Calculated properties

Formula; Symmetry; System; Functional; Remark; Result
BrF3 on hydroxylated α-cristobalite SiO2(101) with 4.9 Q3 silanols per nm²; -; coverage 0.61 × 10¹⁴ cm⁻², molecular state; rev-vdW-DF2//r2SCAN+rVV10; the same calculation in r2SCAN+rVV10 missed its lab check; adsorption energy (negative if bound) -0.86 eV
CH3CCHC(CH2)O* + O* → CH2CCHC(CH2)O* + OH* on Mo(110); -; -; harmonic transition-state theory on optB88-vdW//rev-vdW-DF2; the same calculation in rev-vdW-DF2 missed its lab check on barriers; "log10 of the forward rate constant in s⁻¹ (200 °C, per site at unit coverages) -2.6; log10 of the forward rate constant in s⁻¹ (300 °C, per site at unit coverages) 0.1; log10 of the forward rate constant in s⁻¹ (400 °C, per site at unit coverages) 2.0; log10 of the backward rate constant in s⁻¹ (300 °C, per site at unit coverages) 8.1"
NHN(ads) → N2(ads) + H(ads) on the Ru(10-11) surface; -; -; RPBE//rev-vdW-DF2; not checked against measurements; reaction energy (each species adsorbed separately) -0.30 eV
BN; #187; -; rev-vdW-DF2; not checked against measurements; formation energy (from α-boron and N₂ gas) -1.3 eV/atom
gaseous AlMe2(SiMe3)⁺; -; doublet, cation of: dimethyl(trimethylsilyl)aluminium; ωB97X-D3(BJ); -; "Al-C distance (center to ligand) 1.926 Å; Al-Si distance 2.683 Å; C-Al-C angle 144 degrees; C-Al-Si angle 108 degrees"
amorphous-phase InGaZnO4; -; "In atom (bonded to 4 O and 1 H; to 5 O without the defect; 2.04 Å from the defect) at an O vacancy holding one H (charge +1; as H on metal; the missing O was bonded to 1 In and 3 Zn; nearest metals Zn at 1.9 Å, Zn at 2.0 Å, In at 2.0 Å, Zn at 2.8 Å and Zn at 3.3 Å)"; r²SCAN; "such values missed their lab check, which had only other elements; a learned potential made the glass; includes a lasting rearrangement of the glass"; "quadrupole coupling C_Q of ¹¹⁵In 218 MHz; field-gradient asymmetry η 0.31"
reactant complex of the gas-phase reaction WCl5 + cyclo[NHSiH2NHSiH2] → W(cyclo[NSiH2NHSiH2])Cl4 + HCl; -; "doublet; second reactant: a molecular model of a silazane ring of two Si; surface modeled: silicon nitride"; PBE0-D3(BJ)//ωB97X-D3(BJ); "not checked against measurements; a structure keeps a stray imaginary mode; strong spin-orbit coupling is left out"; enthalpy at 298 K relative to the separated reactants -104.9 kJ/mol
amorphous HfO2 with 6.7 F per nm²; -; "reaction BuSH → SBu* + H* (by S-H scission; BuSH = butanethiol), 1.19 nm² cell"; rev-vdW-DF2//r2SCAN+rVV10; "r2SCAN+rVV10 missed its lab check on barriers; one patch of a glass that a learned potential made; the slab has a lower form"; transition-state energy (relative to the separated reactants) -0.37 eV
O vacancy near the a-Al2O3/c-In2O3(001) (bixbyite) interface; -; 4.8 Å into the bixbyite In2O3 from interface 2, total charge 0, reaction: the O vacancy + H2 → 2 H on its cations; r2SCAN+rVV10; "one path at one site in one model; not checked against measurements"; "energy of the initial state relative to the neutral site alone and H2 in the gas 1.17 eV; energy of the transition state relative to the neutral site alone and H2 in the gas 1.80 eV; energy of the final state relative to the neutral site alone and H2 in the gas 0.42 eV"
surface-bound AlI2 on aluminum-terminated Al3Ti(110); -; -; rev-vdW-DF2; -; "shortest bond from adsorbate Al to surface Ti 2.58 Å; shortest bond from adsorbate Al to surface Al 2.89 Å; shortest bond from adsorbate I to surface Al 2.96 Å; Al-I bond length within the adsorbate 2.66 Å"
the gas-phase dissociative ionization e⁻ + 1,3,5-C6H3F3 → C6H3F2 (SMILES Fc1c[c]cc(F)c1) + F⁺ + 2 e⁻; -; parent molecule: 1,3,5-trifluorobenzene; ωB97M-V//ωB97X-D3(BJ); -; thermochemical threshold energy at 0 K 22.92 eV
gaseous Ru(acac)2(CO)2; -; acac: acetylacetonato; ωB97M-V//PBE0-D3(BJ); -; ground-state spin multiplicity 1
gas-phase reaction Ta((CH3)3CN)(N(CH3)2)3 → Ta((CH3)3CN)(CH3NCH2)(N(CH3)2) + HN(CH3)2; -; -; r2SCAN+rVV10//PBE0-D3(BJ); "the same calculation in ωB97M-V missed its lab check on main-group barriers; the saddle lies below the separated products"; activation enthalpy at 298 K (one step) 148.4 kJ/mol
RuSi; #221; one C atom captured by the Ru monovacancy, C adjacent to 2 Si and 3 Ru, E_f(vacancy) included, reference states: C(diamond) for the solute, pure Ru for the removed atom; RPBE on rescaled r2SCAN geometries; not checked against measurements; solution energy (without zero-point energy) 4.24 eV
4H-CSi; #186; Be in an interstitial position, lowest-energy structure on the migration pathway; GGA-PBEsol; not checked against measurements; "lowest principal value of the elastic dipole (positive if it expands the crystal) (charge +2, Fermi level at the valence band top) -1.7 eV; middle principal value of the elastic dipole (positive if it expands the crystal) (charge +2, Fermi level at the valence band top) 7.8 eV; highest principal value of the elastic dipole (positive if it expands the crystal) (charge +2, Fermi level at the valence band top) 7.8 eV"
Ti-doped polar orthorhombic ZrO2 (Pca2₁) with Ti on 6.25% of cation sites; -; εxx = εyy = +2% referred to the polar phase's (001) plane, this phase's own lowest-energy orientation, one SQS realization, Zr30Ti2O64; LDA; not checked against measurements; "shortest edge of the pseudocubic cell 4.935 Å; middle edge of the pseudocubic cell 5.095 Å; longest edge of the pseudocubic cell 5.305 Å"
gas-phase dissociative electron attachment e⁻ + AlH(SiMe3) → Al(SiMe3)⁻ + H; -; -; CCSD(T)//ωB97X-D3(BJ); not checked against measurements; thermochemical threshold energy at 0 K 1.66 eV
gas-phase dissociative electron attachment e⁻ + Si(OH)2(OMe) → Si(OH)2 + OCH3⁻; -; -; PBE0-D3(BJ)//ωB97X-D3(BJ); not checked against measurements; thermochemical threshold energy at 0 K 1.43 eV
Sc-doped wurtzite AlN with Sc on 16.7% of cation sites; -; (0001) film, -1% biaxial strain, Al40Sc8N48 SQS cell, homogeneous polarization switching via the h-BN-like structure; LDA; "the same calculation in r2SCAN+rVV10 missed its lab check; real films switch at far lower fields"; "intrinsic coercive field from the path's steepest slope (forward) 33.1 MV/cm; intrinsic coercive field from the path's steepest slope (backward) 33.2 MV/cm"
GeH2⁺ (weakly bound adduct) + Cl⁻ channel in electron-impact dipolar dissociation of gas-phase GeH2Cl; -; -; r2SCAN-D4//ωB97X-D3(BJ); not checked against measurements; thermochemical threshold energy at 0 K 8.60 eV
beta-N4Si3; -; vacant Si lattice site, BTE-RTA, T = 300 K, q = -4, n_def = 1e20 cm⁻³, carrier-phonon scattering not included; r2SCAN + T-matrix and Boltzmann transport; "this method missed its lab check on dopants that give free carriers; the defect's scattering is probably a little low; this method makes the pure crystal's conductivity far too high; a lower structure may have been missed; this charge state may not be the stable one"; "phonon frequency (below which 50% of the heat is carried) 2.7 THz; phonon mean free path (below which 50% of the heat is carried) 420 nm"
amorphous InZnO_x (In/Zn = 1/3); -; "Zn atom (bonded to 4 O; 3.08 Å from the defect) at an O vacancy holding one H (charge +1; as H on metal; the missing O was bonded to 3 In and 1 Zn; nearest metals Zn at 2.0 Å, In at 2.1 Å, In at 2.2 Å, In at 2.7 Å and Zn at 2.8 Å)"; r²SCAN; "such values missed their lab check; a learned potential made the glass; the sign means little, as η is near 1"; "quadrupole coupling C_Q of ⁶⁷Zn 14.1 MHz; field-gradient asymmetry η 1"
polar orthorhombic (Pca21) ZrO2 with Ga on 6.25% of the cation sites and compensating vacancies on 1.56% of the O sites; -; (111) film at -1% biaxial strain, one quasi-random Zr30Ga2O63 cell, single domain, axis 1 the long one and 3 along the polarization as counted from fluorite; r2SCAN+rVV10; "not checked against measurements; the polar phase is strongly distorted"; "piezoelectric constant e31 -0.32 C/m²; piezoelectric constant e32 -2.30 C/m²; piezoelectric constant e15 -0.11 C/m²; piezoelectric constant e24 1.29 C/m²"
pristine (0001) facet of hexagonal-phase La2O3; -; "Si atom (in C3H9Si; bonded to 3 C, and to O of the surface) of the adsorbed product of the step SiMe3(NMe2) → SiMe3* + NMe2*, adsorbed at an areal density of 0.83/nm²"; r2SCAN ΔSCF on r2SCAN+rVV10 geometries; "not checked against measurements; the product may have lower forms"; initial-state part of the Si 2p3/2 shift (relative to Si bonded to N and 3 C in gaseous SiMe3(NMe2)) 0.55 eV